DFT results

## GaEt3 adsorbed on dried amorphous SiO2, with strained, exposed Si and 1.4 free OH per nm², coverage 0.69 per nm², intact
rev-vdW-DF2//r²SCAN+rVV10 results
remark: the same calculation in r2SCAN+rVV10 missed its lab check; one small patch, and a learned potential made the glass; the surface is metastable, as it has a lower form; at best metastable, as a reacted form is lower in r2SCAN+rVV10
adsorption energy (negative if bound): -0.78 eV